Li2TiO3 [Cmmm, no. 65] | SCAN+rVV10 | harmonic average of the effective mass of holes over crystal directions 1.381 m_0
MgAl2B2O7 [R32, no. 155] | N12 (remark: doubtful) | harmonic average of the effective mass of holes over crystal directions 4.122 m_0
AlGa3S2Te4 [P1, no. 1] | DFT (PBEsol) | harmonic average of the effective mass of holes over crystal directions 0.390 m_0 | GH 17.53 GPa | polycrystalline Young's modulus (Hill) 42.92 GPa | maximum phonon frequency at Γ (simulation cell) 456.0 cm-1 | mixing energy relative to Ga2STe2 and Al2STe2 in the Imm2 structure 1.631 meV atom⁻¹ | VRH Poisson's ratio 0.224
MgK2ZnF6 [Fm-3m, no. 225] | r2SCAN meta-GGA (remark: doubtful) | harmonic average of the effective mass of holes over crystal directions 4.833 m_0
Zr2Pt2GaSb [I-42d, no. 122] | TM | harmonic average of the effective mass of holes over crystal directions 0.571 m_0
LiAgZnBr4 [I-4] | DFT-LDA | harmonic average of the effective mass of holes over crystal directions 0.774 m_0 | mixing energy relative to Ag2ZnBr4 and Li2ZnBr4 in the I-4 structure 0.433 meV atom⁻¹
La2GeCN4F2 [C2/m, no. 12] | EV93 | harmonic average of the effective mass of holes over crystal directions 0.875 m_0
CsRbSn2Br6 [R32, no. 155] | r2SCAN meta-GGA | harmonic average of the effective mass of holes over crystal directions 0.108 m_0 | maximum phonon frequency at Γ (simulation cell) 152.2 cm-1
Ag3NbS2Te2 [Cmm2] | DFT (PBEsol) | harmonic average of the effective mass of holes over crystal directions 0.459 m_0 | GH 14.03 GPa | polycrystalline Young's modulus (Hill) 36.08 GPa | maximum phonon frequency at Γ (simulation cell) 388.5 cm-1 | VRH Poisson's ratio 0.286 | speed of sound (longitudinal, polycrystalline) 2.947 km s⁻¹
Zn2Al2Se5 [P-3m1, no. 164] | r2SCAN meta-GGA | harmonic average of the effective mass of holes over crystal directions 0.597 m_0
CuCd2AlS4 [I-4, no. 82] | r²SCAN+D4 | harmonic average of the effective mass of holes over crystal directions 0.627 m_0
LiSrCuF6 [P312, no. 149] | WC (remark: doubtful) | harmonic average of the effective mass of holes over crystal directions 5.016 m_0
CaSe3 [Cmcm, no. 63] | HSE12s | harmonic average of the effective mass of holes over crystal directions 0.356 m_0
HgGa4P4Se [R3m, no. 160] | optB86b-vdW | harmonic average of the effective mass of holes over crystal directions 0.231 m_0
CsRbSe [F-43m, no. 216] | r2SCAN meta-GGA (remark: doubtful) | harmonic average of the effective mass of holes over crystal directions 2.355 m_0
chalcopyrite ZnGeN2 | BEEF-vdW | harmonic average of the effective mass of holes over crystal directions 0.388 m_0
MgCd2Cl6 [C2/m, no. 12] | TASK | harmonic average of the effective mass of holes over crystal directions 1.880 m_0
rock-salt CsF [Fm-3m, no. 225], uniaxially strained by +0.8% along [001] | rSCAN (remark: doubtful) | harmonic average of the effective mass of holes over crystal directions 1.943 m_0
LuGaO3 [Imma, no. 74] | DFT (PBEsol) (remark: doubtful) | harmonic average of the effective mass of holes over crystal directions 1.337 m_0
CdZn4STe4 [Imm2, no. 44] | r2SCAN meta-GGA | harmonic average of the effective mass of holes over crystal directions 0.250 m_0
Sr4BiTe2Br [I4/mmm, no. 139] | DFT (PBEsol) | harmonic average of the effective mass of holes over crystal directions 0.358 m_0 | GH 19.19 GPa | polycrystalline Young's modulus (Hill) 47.82 GPa | elastic constant C11 81.03 GPa | elastic constant C12 9.38 GPa
CsMg2Cd2As3 [P4mm, no. 99] | DFT (PBEsol) | harmonic average of the effective mass of holes over crystal directions 0.332 m_0 | GH 18.10 GPa | polycrystalline Young's modulus (Hill) 45.11 GPa | elastic constant C11 78.48 GPa | elastic constant C12 15.41 GPa
CaGe4O9 [C2, no. 5] | SCAN+rVV10 (remark: doubtful) | harmonic average of the effective mass of holes over crystal directions 4.666 m_0
MgYCuAsP [Cm, no. 8] | HSE12+SOC | harmonic average of the effective mass of holes over crystal directions 0.231 m_0 | mixing energy relative to MgYCuP2 and MgYCuAs2 in the P3m1 structure 4.470 meV atom⁻¹